Simulation summary

rhombohedral AgNCO in R-3, no. 148; HSE03; calculated largest eigenvalue gap in the neighborhood of the Fermi level: 3.984 eV; calculated E_gap (HOMO-LUMO): 3.984 eV
(100) tetragonal Nb4W5 surface in I4/mmm, no. 139, 14.4 Å thin film; HISS; D(E) averaged from about 0.2 eV below to about 0.2 eV above EF: 0.575 states/eV per atom